First-principles data

r2SCAN+D3(BJ) run on PdO2F2 (P-1), +2.4% biaxial strain in the (100) plane, other dimensions held finished: electron effective mass m* = 2.20 m₀
MACE-MPA-0 (machine-learned potential) run on FeHg2SeTe2 (C2/m) finished: lowest zone-center optical phonon frequency (negative if imaginary) = 15.88 1/cm
PBEsol run on CaMgCo4 (F-43m, #216) finished: density of states within about 0.2 eV of the Fermi energy = 1.222 states/eV per atom, spin polarization around the Fermi energy = -73.71 %, maximum site-projected spin moment = 1.481 Bohr magnetons, magnetocrystalline anisotropy energy (MAE, easy axis positive) = 0.000 meV per atom, magnetocrystalline anisotropy energy per unit volume (positive values favor an easy axis) = 0.000 MJ/m³, mL (most magnetic element) = 0.095 Bohr magnetons
optPBE-vdW run on In5GaN5As (Cm), +1% biaxial strain in the (001) plane finished: calculated band gap = 0.00 eV
r2SCAN run on Cu2InGaS4 (I-42m), at 3 GPa finished: V/N = 19.2 Å³ per atom
r2SCAN run on ScNi4Zn (F-43m, #216) finished: density of states within about 0.2 eV of the Fermi energy = 0.583 states/eV per atom
DD-r2SCANH run on Mg3Zn2Se2Te3 (Imm2, #44) finished: calculated Eg^dir = 3.120 eV
HSE06+D3 run on P4SO7 (P-1, #2) finished: V/N = 16.0 Å³ per atom